DFT results

MgInVO4 in P4122, No. 91
functional: r2SCAN+U shifted to the HSE06 gap
refractive index at long wavelengths: 1.99
electronic permittivity: 3.96
refractive index at 589 nm: 2.06
birefringence at long wavelengths: 0.061
birefringence at 589 nm: 0.072
onset of direct absorption at 1 per μm: 2.87 eV

Pa2OBr8 in Immm, No. 71
functional: r2SCAN+rVV10 shifted to the HSE06 gap
refractive index at long wavelengths: 1.92
electronic permittivity: 3.69
refractive index at 589 nm: 2.01
birefringence at long wavelengths: 0.147
birefringence at 589 nm: 0.175
Abbe number: 13